We ran harmonic transition-state theory on RPBE//rev-vdW-DF2 on the reaction Ru(CH3)Cp(CO)* → Ru(CH3)(CO)* + (Cp)* on Ru(0001) (remark: DFT didn't follow the whole path) and found that its log10 kf(200 °C) in s⁻¹ is 5.3, its log10 kf(300 °C) in s⁻¹ is 6.7, its log10 kf(400 °C) in s⁻¹ is 7.6 and its log10 of the site-normalized backward rate constant in s⁻¹ at unit coverages, 300 °C is -0.5.
When CH3C(CH)O(ads) → CH3C(C)O(ads) + H(ads) on the Mo(321) surface is calculated with harmonic transition-state theory on rev-vdW-DF2 (remark: this method missed its lab check on barriers), the log10 kf(200 °C) in s⁻¹ is 10.9, the log10 kf(300 °C) in s⁻¹ is 11.2, the log10 kf(400 °C) in s⁻¹ is 11.5 and the log10 of the site-normalized backward rate constant in s⁻¹ at unit coverages, 300 °C is 3.9.